How well do first-principles methods describe rutile NbO2 (P42/mnm)?

Lattice constant a. Calculations give 4.921 Å with PBEsol, 4.961 Å with PBE, 4.887 Å with LDA and 4.942 Å with r2SCAN. Measurements give 4.84 Å (rutile type, powder), 4.82 Å (C4 (rutile type)) and 4.846 Å (rutile, high-temperature form).

Density. Calculations give 5.9 g/cm³ with r2SCAN+rVV10, 5.779 g/cm³ with PBE, 6.044 g/cm³ with LDA, 5.94 g/cm³ with PBEsol and 5.872 g/cm³ with r2SCAN. Measurements give 5.9 g/cm³ (rutile type).

Lattice constant c. Calculations give 2.917 Å with PBE, 2.891 Å with r2SCAN, 2.885 Å with PBEsol and 2.873 Å with LDA. In the lab it is 2.98 Å (C4 (rutile type)), 2.99 Å (rutile type, powder) and 3.031 Å (rutile, high-temperature form).

Formation energy. Calculations give -2.802 eV/atom with r2SCAN+rVV10, -2.742 eV/atom with r2SCAN, -2.648 eV/atom with PBEsol, -2.591 eV/atom with MACE-MPA-0 (machine-learned potential), -2.449 eV/atom with SevenNet-0 (machine-learned potential), -2.732 eV/atom with vdW-DF-cx, -2.962 eV/atom with LDA, -2.849 eV/atom with vdW-DF2, -2.542 eV/atom with PBE, -2.62 eV/atom with the RPA on formation and cohesion (on r2SCAN's orbitals), -2.53 eV/atom with RPBE, -2.403 eV/atom with SevenNet-l3i5 (machine-learned potential) and -2.618 eV/atom with RPA@r2SCAN. Measurements give -797 kJ/mol, or -2.75 eV/atom (formation enthalpy, rutile type) and -190.9 kcal/mol, or -2.759 eV/atom (formation enthalpy, tetragonal, TiO2 type, 298 K).